crystal, space group, method, result
Os2VGe, Fm-3m, r2SCAN meta-GGA, crystal density 15.30 g/cm3; energy above the convex hull of competing phases 67 meV/atom; atomisation energy per atom 6.32 eV/atom; total DOS at the Fermi energy 0.54 per eV per atom
AuAl5Si4, Amm2, r2SCAN meta-GGA, crystal density 3.96 g/cm3; atomisation energy per atom 4.10 eV/atom; total DOS at the Fermi energy 0.184 per eV per atom
Mn2FeCo, P4mm, r2SCAN meta-GGA, crystal density 7.50 g/cm3; energy above the convex hull of competing phases 55 meV/atom; atomisation energy per atom 4.08 eV/atom; total DOS at the Fermi energy 0.39 per eV per atom
Sc2Zr5O10Se2S, R3m, r²SCAN+rVV10, crystal density 5.46 g/cm3; atomisation energy per atom 7.09 eV/atom
SrCoSb2S5, Cmcm, r2SCAN meta-GGA, crystal density 3.98 g/cm3; atomisation energy per atom 3.69 eV/atom
HfTi8PbSi2C6, R3m, r2SCAN meta-GGA, crystal density 6.42 g/cm3; energy above the convex hull of competing phases 36 meV/atom; atomisation energy per atom 6.52 eV/atom; total DOS at the Fermi energy 0.33 per eV per atom
InMoN2, P-3, r2SCAN meta-GGA, crystal density 7.86 g/cm3; energy above the convex hull of competing phases 67 meV/atom; atomisation energy per atom 4.70 eV/atom; total DOS at the Fermi energy 0.11 per eV per atom
YZrIrO6, Pca21, r2SCAN meta-GGA, crystal density 7.04 g/cm3; energy above the convex hull of competing phases 45 meV/atom; atomisation energy per atom 6.40 eV/atom